Task: estimate the r2SCAN+rVV10 result for hexagonal InFeO3.
Answer: formation energy -1.81 eV atom⁻¹

Task: estimate the the study of a defect (r2SCAN, along one configuration coordinate) result for Sr at the Y position (Sr_Y) in Al7YN8 in Cm.
Answer: full width at half-maximum (FWHM) of the defect-related PL band at 300 K 0.57 eV and defect Huang-Rhys factor S 10.7

Task: estimate the DFT (r2SCAN) result for a B interstitial (B_i) in Mg4NaP3 in R-3m.
Answer: binding energy (BE) of one additional B atom -2.90 eV, ΔV on adding one B atom 21.3 Å^3 and Δμ_tot of the cell upon incorporation of a single B atom 1 Bohr magnetons

Task: estimate the r2SCAN+rVV10 result for the (010) surface of wolframite-type InVO4 in P2/c.
Answer: γ_surf 0.88 J/m^2

Task: estimate the RPBE result for SnInSc(010) surface in Cmcm.
Answer: E_ads(O) from RPBE -1.52 eV, *CO adsorption energy ΔE from RPBE -1.04 eV and relative adsorption energy Ead(O) − Ead(CO) at the RPBE level -0.48 eV

Q: What does rev-vdW-DF2 give for Nb3SeI3Cl4 in P3m1?
A: The formation energy is -1.07 eV atom⁻¹.

Task: estimate the DFT (r2SCAN) result for Pr2GeS in R-3m.
Answer: average volume per atom 27.1 Å3/atom

Task: estimate the DFT (r2SCAN) result for Mo10Tl3O30 in C2/m.
Answer: average volume per atom 14.6 Å3/atom